Computed values

Ra2EuUO6 in P2_1/c, no. 14; r2SCAN; avg. Bader vol. (Ra): 27.4 Å^3; avg. Bader vol. (Eu): 15.7 Å^3; avg. Bader vol. (U): 14.6 Å^3; avg. Bader vol. (O): 15.1 Å^3
CaMg2TeO6 in R3, no. 146; r2SCAN; avg. Bader vol. (Ca): 11.4 Å^3; avg. Bader vol. (Mg): 4.8 Å^3; avg. Bader vol. (Te): 8.7 Å^3; avg. Bader vol. (O): 14.5 Å^3
Mn2Ru in Cmcm, no. 63; r2SCAN; avg. Bader vol. (Mn): 11.6 Å^3; avg. Bader vol. (Ru): 18.1 Å^3
TlCdVCl6 in C2/c, no. 15; r2SCAN+U+rVV10; avg. Bader vol. (Tl): 32.2 Å^3; avg. Bader vol. (Cd): 15.9 Å^3; avg. Bader vol. (V): 9.4 Å^3; avg. Bader vol. (Cl): 31.1 Å^3
CaScAgAu in F-43m, no. 216; r2SCAN; avg. Bader vol. (Ca): 12.8 Å^3; avg. Bader vol. (Sc): 12.9 Å^3; avg. Bader vol. (Ag): 27.6 Å^3; avg. Bader vol. (Au): 32.4 Å^3
MoFe6Al5 in Cmmm; r2SCAN; avg. Bader vol. (Mo): 14.9 Å^3; avg. Bader vol. (Fe): 16.7 Å^3; avg. Bader vol. (Al): 6.8 Å^3
Rb2Li2PbO4 in C2/m, no. 12; r2SCAN; avg. Bader vol. (Rb): 22.7 Å^3; avg. Bader vol. (Li): 2.9 Å^3; avg. Bader vol. (Pb): 14.5 Å^3; avg. Bader vol. (O): 16.1 Å^3
Rb3FeS3 in P21/c; r2SCAN+rVV10; avg. Bader vol. (Rb): 28.5 Å^3; avg. Bader vol. (Fe): 11.9 Å^3; avg. Bader vol. (S): 36.5 Å^3
CaLa2Ru in R3m, no. 160; r2SCAN; avg. Bader vol. (Ca): 44.5 Å^3; avg. Bader vol. (La): 33.9 Å^3; avg. Bader vol. (Ru): 31.3 Å^3
Pb2(CO3)Br2 in P4/mbm; r2SCAN; avg. Bader vol. (Pb): 22.4 Å^3; avg. Bader vol. (C): 3.3 Å^3; avg. Bader vol. (O): 13.8 Å^3; avg. Bader vol. (Br): 35.3 Å^3
Ag8SiS6 in Pmn21; r2SCAN; avg. Bader vol. (Ag): 19.0 Å^3; avg. Bader vol. (Si): 5.8 Å^3; avg. Bader vol. (S): 23.3 Å^3
CsTl2SbBr6 in R3; r2SCAN+rVV10; avg. Bader vol. (Cs): 39.3 Å^3; avg. Bader vol. (Tl): 34.0 Å^3; avg. Bader vol. (Sb): 20.8 Å^3; avg. Bader vol. (Br): 41.5 Å^3
ZrMn6Ge6 in P6/mmm, no. 191; r2SCAN; avg. Bader vol. (Zr): 14.0 Å^3; avg. Bader vol. (Mn): 11.4 Å^3; avg. Bader vol. (Ge): 16.9 Å^3
ScZrCu2 in Cmcm; r2SCAN; avg. Bader vol. (Sc): 11.9 Å^3; avg. Bader vol. (Zr): 16.3 Å^3; avg. Bader vol. (Cu): 20.3 Å^3
LaYPd2 in Amm2, no. 38; r2SCAN; avg. Bader vol. (La): 22.5 Å^3; avg. Bader vol. (Y): 17.0 Å^3; avg. Bader vol. (Pd): 28.1 Å^3
Li4Pd3 in I4/mmm, no. 139; r2SCAN; avg. Bader vol. (Li): 3.3 Å^3; avg. Bader vol. (Pd): 26.9 Å^3